DFT results

At the r²SCAN level, CaScZn4 in Pmmm (+1% biaxial strain in the (001) plane) shows an average volume per atom of 19 Å^3/atom.